Computed values

PET-OMAD-S (machine-learned potential) run on Cu2SbTi (space group P4/mmm, No. 123), Ge replacing Sb, site fraction 1/8 finished: substitutional energy = -0.38 eV
MACE-MPA-0 (machine-learned potential) run on Al3Ga2N5 (space group C2/m, No. 12), neutral Al-site vacancy (site 2 of 2), relative to the pure elements, supercell of 40 atoms finished: formation energy = 4.25 eV
HSE run on HgTe5Zn4 (space group I-4m2, No. 119), neutral interstitial Cu, calculated in a cell of 30 atoms finished: calculated widest DOS gap near the Fermi level E_F = 1.339 eV, calculated E_LUMO − E_HOMO = 0.000 eV
PET-OMat-S (machine-learned potential) run on AuIn3Sr2 (space group Cm, No. 8) finished: minimum optical phonon frequency ω_min at the Γ point (imaginary modes negative) = 48.23 1/cm
LAK run on MoRhZr2 (space group Fm-3m, No. 225), neutral Zr antisite on the Rh site, calculated in a cell of 32 atoms (remark: doubtful) finished: DOS near E_F (about ±0.4 eV) = 0.621 states/eV per atom
r2SCAN+D3(BJ) run on Au4Ba3 (space group Immm, No. 71) (remark: doubtful: it includes the strain energy of another functional's geometry) finished: E_f = -0.77 eV atom⁻¹
SevenNet-0+D3(BJ) (machine-learned potential) run on Hf2S3Se3Zr (space group Cm, No. 8) finished: G_VRH = 19.40 GPa, Hill-averaged Young's modulus = 48.96 GPa, largest normal-mode wavenumber at the simulation cell's Brillouin-zone center = 309.1 1/cm, formation energy referenced to the P-31m phases of ZrHf2Se6 and ZrHf2S6 = -0.274 meV atom⁻¹, Hill-averaged Poisson ratio = 0.262
DFT-LDA run on Cl6LiNa2Sc (space group R3, No. 146) finished: calculated widest DOS gap near the Fermi level E_F = 3.856 eV, calculated E_LUMO − E_HOMO = 3.856 eV
HSE run on Hf2MnRh (space group P4/mmm) finished: DOS near E_F (about ±0.2 eV) = 0.209 states/eV per atom
r²SCAN run on HfN4Ti7(010) surface (space group Imm2, No. 44), slab thickness = 6.9 Å finished: average nearest-neighbor distance = 2.037 angstrom, vertical distance between the film's topmost and bottommost nuclei = 6.025 angstrom, minimum nearest-neighbour distance = 1.974 angstrom
r²SCAN run on ILaTl, neutral I antisite on the Tl site in a sheet, calculated in a cell of 24 atoms finished: vertical distance between the top and bottom atoms = 8.681 angstrom, average nearest-neighbor outward relaxation at the defect site = 0.022 angstrom, maximum host-atom displacement = 0.304 angstrom
vdW-DF-cx run on In2Ni6SbSn (space group P-6m2, No. 187) finished: DOS near E_F (about ±0.4 eV) = 0.608 states/eV per atom
DFT-LDA run on IrIn2O6 (space group P42/mnm), (001) surface, 4.9 Å film finished: DOS near E_F (about ±0.2 eV) = 0.717 states/eV per atom, largest local spin magnetic moment μ_spin = 0.000 μB
GGA-PBEsol run on Zr4RhGa (space group I422) finished: average volume per atom = 19.3 Å3/atom
HISS+SOC run on Ga3AlPAs3 (space group P3m1), (11-20) surface, 4.0 Å film finished: valence band maximum below the vacuum level = 6.30 eV
r2SCAN+SOC run on AgCl3Cs (space group I4/mmm, No. 139), neutral Ag-site vacancy (6-fold site), calculated in a cell of 40 atoms finished: DOS near E_F (about ±0.4 eV) = 0.272 states/eV per atom
HSEsol run on Mg2CdZn2S5 (space group I-4m2), (100) surface, 5.9 Å film finished: calculated energy gap = 3.32 eV
GGA-PBEsol run on Au3Bi3Sn (space group R-3, No. 148) finished: average volume per atom = 25.5 Å3/atom
r2SCAN+D4 run on Cu3Si2(0001) surface (space group R-3m, No. 166), slab thickness = 9.8 Å finished: DOS near E_F (about ±0.2 eV) = 0.408 states/eV per atom
HSE run on PtNi8 (space group I4/mmm), (100) surface, 3.7 Å film finished: calculated energy gap = 0.00 eV
DFT-LDA run on GeSc8Se4Sn3 (space group R-3m, No. 166) (remark: doubtful: it includes the strain energy of another functional's geometry) finished: formation energy referenced to the R-3m phases of Sc2GeSe and Sc2SnSe = 16.90 meV atom⁻¹
r²SCAN run on CuZn2AlS4 (space group I-42m), Ti substituting for Al, 1 in 5 finished: calculated widest DOS gap near the Fermi level E_F = 0.780 eV, calculated E_LUMO − E_HOMO = 0.780 eV
optB86b-vdW run on H6Rb3Rh(110) surface (space group Fm-3m, No. 225), slab thickness = 6.1 Å finished: valence band maximum below the vacuum level = 3.25 eV
GGA-PBEsol run on OZnZr3(110) surface (space group Cmcm, No. 63), slab thickness = 12.9 Å finished: work function φ = 3.53 eV